Simulation summary

Compound; Space group; Method; Result
SiBr2Cl; C2/m, monoclinic; HSE06+D3; calculated min. direct gap 5.449 eV
ordered Ba1.5Sr0.5N2Cl; P1, triclinic; PET-OMat-S (machine-learned potential); bulk modulus B_0 35 GPa
SnCaAgNaS4; I-4, tetragonal; vdW-DF3-opt2; orientationally averaged effective hole mass (harmonic average) 1.092 m_0
Ga3La2Ca; P4/mmm, tetragonal; LDA; average volume per atom 24.3 A^3/atom